DFT results

Calculations on the initial uptake of Mo(CO)6 with no inhibitor on bare C54-TiSi2(001) vs. a-SiO2 (4.1 OH/nm²) (gas-phase precursor at a pressure of 10 Pa) with transition-state theory on rev-vdW-DF2//r2SCAN+rVV10 (no better than guessing on published processes) (remark: this method missed its lab check on sticking probabilities; first steps on ideal surfaces, not a film's selectivity; one patch of a glass that a learned potential made; the slab has a lower form; this approach missed its lab check on selectivity; uptake on TiSi2(001) may be too high) yield a decimal log of the ratio of uptake rates on TiSi2(001) and on SiO2 at 150 °C of 11.6, a decimal log of the ratio of uptake rates on TiSi2(001) and on SiO2 at 250 °C of 10.3 and a decimal log of the ratio of uptake rates on TiSi2(001) and on SiO2 at 350 °C of 9.3.